Calculated properties

According to hybrid DFT (HSE06), tetragonal lanthanum iron aluminum oxide La2FeAlO6 in I4/m ((001)-plane biaxial strain: +1.5%) (remark: not the ground state) has a lowest q = 0 optical phonon frequency ν_opt (minus sign if imaginary) of -100.7 cm-1.

At the PET-OMAD-S (machine-learned potential) level, SnGe4C in I-4m2 shows a lowest q = 0 optical phonon frequency ν_opt (minus sign if imaginary) of 54.33 cm-1.

At the DFT-PBEsol level, chalcopyrite Ga0.5Al0.5N ((001)-plane biaxial strain: -1.5%) shows a lowest q = 0 optical phonon frequency ν_opt (minus sign if imaginary) of 209.8 cm-1, a mean phonon thermal conductivity κph at a temperature of 300 K of 100.4 W/m·K, an in-plane (⊥ c) lattice thermal conductivity at room temperature of 97.47 W/m·K, a c-axis lattice thermal conductivity at room temperature of 106.3 W/m·K and an isotropic average of the lattice thermal conductivity tensor at room temperature in the absence of isotopic disorder of 106.0 W/m·K.

At the DFT (r2SCAN) level, Cu2Sb-type AlMnGe (+2% uniaxial strain parallel to [001]) shows a lowest q = 0 optical phonon frequency ν_opt (minus sign if imaginary) of 120.8 cm-1.

At the MACE-MPA-0 (machine-learned potential) level, trigonal strontium zinc oxide SrZnO2 in P3121 shows a lowest q = 0 optical phonon frequency ν_opt (minus sign if imaginary) of 41.35 cm-1.

According to MACE-MPA-0 (machine-learned potential), AuBO2 in I-42d has a lowest q = 0 optical phonon frequency ν_opt (minus sign if imaginary) of 61.07 cm-1.

According to r²SCAN+D3(BJ), ZrPt2S2Se4 in P3m1 (+4.5% shear strain between [11-20] and [1-100]) has a lowest q = 0 optical phonon frequency ν_opt (minus sign if imaginary) of 22.74 cm-1.

According to DFT (r2SCAN), MoP in P-6m2 has a lowest q = 0 optical phonon frequency ν_opt (minus sign if imaginary) of 397.4 cm-1, a 300 K lattice-scattering resistivity in the basal plane of 12.47 uOhm cm, a c-axis electron-phonon resistivity at room temperature of 9.164 uOhm cm, a dimensionless electron–phonon coupling λel-ph of 0.281 and a conduction-electron mean free path at room temperature of 10.63 nm.

According to r²SCAN+D3(BJ), rhombohedral ordered In0.75Ga0.25Se0.75S0.25 in R3m has a lowest q = 0 optical phonon frequency ν_opt (minus sign if imaginary) of 17.90 cm-1.

According to r²SCAN+D3(BJ), tetragonal ordered SrGe0.5Si0.5N2 in I-4 has a lowest q = 0 optical phonon frequency ν_opt (minus sign if imaginary) of 135.8 cm-1, an average ε∞ of 4.984, a long-wavelength refractive index n∞ averaged over polarisation directions of 2.232 and a birefringence (ne − no) of -0.092.

At the DFT (r2SCAN) level, orthorhombic Ti-Ir compound TiIr in Pmma shows a lowest q = 0 optical phonon frequency ν_opt (minus sign if imaginary) of 70.56 cm-1.

According to DFT-PBEsol, cubic Sc-Cd-Au compound ScCdAu4 in F-43m has a lowest q = 0 optical phonon frequency ν_opt (minus sign if imaginary) of -42.77 cm-1.

At the SevenNet-0+D3(BJ) (machine-learned potential) level, InGaS2Se in Cmc21 (-0.75% uniaxial strain along [010]) shows a lowest q = 0 optical phonon frequency ν_opt (minus sign if imaginary) of 29.11 cm-1.

At the DFT (r2SCAN) level, cubic Zr-Ru-Rh-Ga compound ZrRuRhGa in F-43m shows a lowest q = 0 optical phonon frequency ν_opt (minus sign if imaginary) of 179.0 cm-1.

At the DFT-PBEsol level, rhombohedral ordered Cs1.5Li1.5P in R-3m shows a lowest q = 0 optical phonon frequency ν_opt (minus sign if imaginary) of 36.43 cm-1, an average ε∞ of 6.055, a long-wavelength refractive index n∞ averaged over polarisation directions of 2.461 and a birefringence (ne − no) of 0.035.

At the hybrid DFT (HSE06) level, NiPtBr6 in R-3 (remark: not the ground state) shows a lowest q = 0 optical phonon frequency ν_opt (minus sign if imaginary) of 64.10 cm-1.

According to DFT-PBEsol, orthorhombic Mo-Co compound MoCo in Pmma has a lowest q = 0 optical phonon frequency ν_opt (minus sign if imaginary) of 97.34 cm-1.

At the r²SCAN+D3(BJ) level, ZnN6 in P21/c (+2% biaxial strain in the (001) plane, other dimensions held) shows a lowest q = 0 optical phonon frequency ν_opt (minus sign if imaginary) of 26.70 cm-1.

According to DFT (LDA), orthorhombic ordered In0.75Al0.25Sb0.25As0.75 in Pmm2 (at 2 GPa) has a lowest q = 0 optical phonon frequency ν_opt (minus sign if imaginary) of 40.04 cm-1.

At the DFT (r2SCAN) level, tetragonal Mg2GeO4 in I-42m shows a lowest q = 0 optical phonon frequency ν_opt (minus sign if imaginary) of 225.2 cm-1, an average ε∞ of 2.686, a long-wavelength refractive index n∞ averaged over polarisation directions of 1.639 and a birefringence (ne − no) of 0.035. Experiment gives Mg2GeO4 (spinel, Fd-3m) a refractive index of 1.768 (at 589 nm).

According to hybrid DFT (HSE06), monoclinic cesium palladium chloride CsPdCl3 in C2/m has a lowest q = 0 optical phonon frequency ν_opt (minus sign if imaginary) of 19.23 cm-1.

At the DFT-PBEsol level, TiVW in I4mm shows a lowest q = 0 optical phonon frequency ν_opt (minus sign if imaginary) of 192.9 cm-1.

At the DFT-PBEsol level, hexagonal ordered Hf2In0.5Ga0.5O in P-6m2 shows a lowest q = 0 optical phonon frequency ν_opt (minus sign if imaginary) of 51.05 cm-1.

According to DFT-PBEsol, tetragonal Mg-Zr-Rh compound MgZr2Rh in P4mm (+1% uniaxial strain parallel to [110]) has a lowest q = 0 optical phonon frequency ν_opt (minus sign if imaginary) of 125.8 cm-1.